r2SCAN run on K₈Os₃Nb₅O₂₄ (I4/mmm) finished: magnetisation with spins free to turn = 0.02 T, net moment per magnetic atom with spins free to turn = 0.34 μB
r2SCAN run on WRuSi (Pnma) finished: theoretical band gap = 0.00 eV